First-principles data

With PBEsol, we obtain for TiSiC2 [P63mc, #186] a calculated band gap of 0.97 eV.
Calculations on ZrOS [P213] (+1.5% biaxial strain in the (001) plane) with HSE06@PBE yield a calculated band gap of 3.70 eV.
Calculations on a sheet of SnSSe with LDA yield a hole mass (harmonic mean over directions) of 0.475 m_e.
Calculations on MgZnO2 [C2/m] (+3% biaxial strain in the (001) plane) with r²SCAN yield a mean electron mass of 0.28 electron masses.
With PBEsol, we obtain for ZnCdMg2O4 [P3m1, #156] (pressure: 1.5 GPa) a calculated band gap of 0.99 eV.
Calculations on Cd2RuSc [Fm-3m, #225] with revPBE yield a density of states within about 0.2 eV of the Fermi level of 1.206 states/eV per atom and a mean Fermi velocity of 2.989 10⁵ m/s.
With PBE, we obtain for NiTiSi2 [Pmn21, #31] a volume of 13.1 Å³ per atom.
Calculations on HfCl4 [P2/c] (+0.5% uniaxial strain along [001]) with PBE+D3(BJ) (remark: doubtful) yield a hole mass (harmonic mean over directions) of 1.712 m_e.